First-principles data

- Mn impurity at the fcc Rh Σ9 (114)[1-10] symmetric tilt GB, substitutional (Rh replaced), solute loading 3.26 atoms per nm²: DFT (PBEsol) Mn solute magnetic moment 3.60 μ_B
- Mn impurity in a Σ5(001) twist boundary of FCC Cu, substitutional (Cu replaced), solute loading 3.13 atoms per nm²: DFT (PBEsol) Mn solute magnetic moment 3.76 μ_B